First-principles data

GGA-PBEsol predicts that body-centered cubic niobium metal (-1.6% biaxial strain in the (110) plane) has an optical reflectivity at a wavelength of 589 nm of 57.14 %, an extinction coefficient k at 589 nm of 3.445, a RI at 193 nm of 0.762 and an extinction coefficient k at 193 nm of 2.795. In the lab, unstrained Nb (Im-3m) shows a refractive index of 2.83 (at 632.8 nm).

SevenNet-0 (machine-learned potential) gives SrHOF (space group P63mc) a V/N of 14.0 Å^3/atom.

r²SCAN predicts that Zr3GeO8 (space group I-42m) (+3.6% shear strain between [001] and [110]) has a strain energy Es of 1.384 meV atom⁻¹ and a shear stress of 1.148 GPa.

rVV10 predicts that ZnCdMg2Se4 (space group Cm) has a harmonic mean of the directional hole effective masses of 0.286 m₀.

HSE06+D3 predicts that CH4N2Te (space group Pnma) has a V/N of 14.1 Å^3/atom.

r²SCAN predicts that MoSrF6 (space group R-3m) has a lattice constant a of 7.248 Å, a c-axis length of 7.164 Å, a volumetric mass density of 4.548 g/cm3 and an average nearest-neighbor distance of 2.044 Å.

HSE predicts that AlCoPtMn (space group F-43m) has a wavenumber of the lowest-lying optical phonon at the Brillouin zone centre (negative if imaginary) of 174.0 1/cm.

r2SCAN+rVV10 predicts that COS (space group R3m) has a V/N of 19.8 Å^3/atom.

r²SCAN predicts that Zn3SiO (space group Imma) has a formation energy from the elements of -0.26 eV/atom.

PET-MAD-S 1.6 (machine-learned potential) gives InNaAs (space group C2/m) a wavenumber of the lowest-lying optical phonon at the Brillouin zone centre (negative if imaginary) of 72.09 1/cm.

GFN1-xTB (tight binding) predicts that CuNb7 (space group I4/mmm) has a wavenumber of the lowest-lying optical phonon at the Brillouin zone centre (negative if imaginary) of 73.94 1/cm.

optB88-vdW gives W3S2 (space group I4/mmm) a V/N of 16.8 Å^3/atom.